Simulation summary

compound; symmetry; case; theory; remark; result; experimental value
ordered AlP0.5Sb0.375As0.125; R3m; neutral V_Sb center, 32 atoms per supercell, pure elements as reference; PBEsol; -; formation energy 2.7 eV; -
KTlTiF6; P3m1; -; PBE; -; "longitudinal speed of sound in a polycrystal 2.798 km/s; transverse speed of sound in a polycrystal 1.289 km/s; elastic Debye temperature 169.6 K"; -
O2 Si1(100) surface; P21; 4.4 Å thin film; PBE; -; ionization potential 8.3 eV; O2 Si1 (amorphous): ionisation energy 9.4 eV
Nb1 O5 Ta1(100) surface; Pmn21; 9.6 Å thin film; HSE06; -; electron affinity 3.8 eV; -
SbSI; Pnma; Te substituting for I, 1 in 8; PBE+D3(BJ); -; "net spin moment of the cell 0.998 μB; largest spin moment on one atom 0.337 μB"; -
Ge1 O2(001) surface; I41/amd; 11.4 Å thin film; PBEsol; -; surface energy 1.9 J/m2; -
Cd2 O6 Sn1 Ti1; R3; -; SCAN; -; "theoretical widest gap near the Fermi level 2.695 eV; theoretical gap between filled and empty levels 2.695 eV"; -
ordered Ga0.6Al0.4As0.6Sb0.4; I-4m2; -; SevenNet-0 (machine-learned potential); without LO-TO splitting; highest zone-center phonon 314 cm-1; -